formula & method & remark & log10 of an upper bound on the high-pressure rate constant in s⁻¹ (200 °C) & log10 of an upper bound on the high-pressure rate constant in s⁻¹ (300 °C) & log10 of an upper bound on the high-pressure rate constant in s⁻¹ (400 °C) \\
\hline
the gas-phase reaction Ti(SiH3)(OMe)3 → Ti(SiH3)(OMe)2 + OMe & a collision-limit estimate on r²SCAN-D4//PBE0-D3(BJ) & not checked against measurements & -27.5 & -19.2 & -13.3 \\